Simulation summary

[PET-OMat-S (machine-learned potential)] Au1 Ca1 In4 Ir1 Sr1 in P1: transverse acoustic velocity vT in polycrystalline form = 1.650 km s⁻¹, Debye temperature from elastic constants = 189.2 K
[HSE06] Au-Cu compound Au3Cu2, (001) film, ~13 Å thick ({111} of the parent tetragonal lattice) (remark: doubtful): electronic DOS in a window of about ±0.2 eV centered on the Fermi energy = 0.248 states/eV per atom
[r²SCAN] sodium barium ruthenium oxide (NaBa2RuO6) in Fm-3m: ΔHf = -2.03 eV per atom
[PET-OMAD-S (machine-learned potential)] Y2RuIr3Si4 in P-4m2, Sn substituting for Si (site 2 of 3), 1 in 16: substitution energy E_sub = 1.51 eV